Computed values

- V₂TaC₂ [#12]: DFT-r2SCAN density ρ 9.15 g/cm^3, energy relative to competing phases 33 meV/atom, cohesive energy 7.13 eV/atom, D(E_F) 0.44 per eV per atom
- Co₅MgCu₄O₁₀ [#6]: r2SCAN+U density ρ 6.05 g/cm^3, energy relative to competing phases 50 meV/atom
- GaBeSiP₃ [#5]: r2SCAN+rVV10 density ρ 3.12 g/cm^3, energy relative to competing phases 10 meV/atom, cohesive energy 4.19 eV/atom
- Bi₃InZn₃ [#21]: r2SCAN+rVV10 density ρ 7.59 g/cm^3, energy relative to competing phases 148 meV/atom, cohesive energy 2.05 eV/atom, D(E_F) 0.25 per eV per atom